DFT results

At the r²SCAN level, CdGaSbS [R3m] shows a ρ of 5.14 g/cc, a signed distance to the hull of all other phases (positive above) of 13 meV per atom and an E<sub>coh</sub> of 2.86 eV atom⁻¹.
At the r²SCAN level, Hf6NiSb2 [P-62m] shows a ρ of 12.41 g/cc, a signed distance to the hull of all other phases (positive above) of -68 meV per atom, an E<sub>coh</sub> of 5.92 eV atom⁻¹ and a density of states at the Fermi level of 0.54 per eV per atom.
According to GGA-PBEsol, Heusler MgPd<sub>2</sub>Sb has a ρ of 8.87 g/cc, a signed distance to the hull of all other phases (positive above) of 5 meV per atom and a density of states at the Fermi level of 0.32 per eV per atom.
According to r2SCAN+rVV10, Cs<sub>2</sub>O<sub>2</sub>Pb [P-1] has a ρ of 6.07 g/cc, a signed distance to the hull of all other phases (positive above) of -15 meV per atom and an E<sub>coh</sub> of 3.50 eV atom⁻¹.
At the r²SCAN level, Ge<sub>2</sub>Mn [I4/mcm] shows a ρ of 7.29 g/cc, a signed distance to the hull of all other phases (positive above) of 172 meV per atom, an E<sub>coh</sub> of 3.59 eV atom⁻¹ and a density of states at the Fermi level of 0.46 per eV per atom.
At the r²SCAN level, InNb [P4/mmm] shows a ρ of 8.87 g/cc, a signed distance to the hull of all other phases (positive above) of 87 meV per atom, an E<sub>coh</sub> of 4.44 eV atom⁻¹ and a density of states at the Fermi level of 0.58 per eV per atom.
According to r²SCAN, Dy<sub>3</sub>Mg<sub>8</sub> [R-3m] has a ρ of 4.18 g/cc, a signed distance to the hull of all other phases (positive above) of 19 meV per atom and a density of states at the Fermi level of 0.48 per eV per atom.
According to GGA-PBEsol, tetragonal N<sub>3</sub>Nb<sub>4</sub> has a ρ of 8.41 g/cc, a signed distance to the hull of all other phases (positive above) of 48 meV per atom and a density of states at the Fermi level of 0.40 per eV per atom. In the lab, NbN0.75 (alloy, tetragonal, I4/mmm) shows a density of 8.32 g/cm³ (300 K, 42.9 at.% N).
According to r²SCAN, CsNdZnTe3 [Cmcm] has a ρ of 5.20 g/cc and a signed distance to the hull of all other phases (positive above) of -9 meV per atom. In experiments on it, the density is 5.45 g/cm³ (orthorhombic, 153 K, calculated from X-ray cell).
At the r²SCAN level, ordered Cu<sub>2</sub>Te<sub>2.5</sub>Se<sub>0.5</sub> [Pmmn] shows a ρ of 6.72 g/cc, a signed distance to the hull of all other phases (positive above) of 84 meV per atom, an E<sub>coh</sub> of 2.96 eV atom⁻¹ and a density of states at the Fermi level of 0.58 per eV per atom.
According to r²SCAN, Cs2CdSnO4 [I-4] has a ρ of 5.50 g/cc, a signed distance to the hull of all other phases (positive above) of 49 meV per atom and an E<sub>coh</sub> of 3.71 eV atom⁻¹.
At the r²SCAN level, CoLaSb<sub>2</sub> [P4/nmm] shows a ρ of 7.39 g/cc, a signed distance to the hull of all other phases (positive above) of 85 meV per atom, an E<sub>coh</sub> of 4.17 eV atom⁻¹ and a density of states at the Fermi level of 0.42 per eV per atom.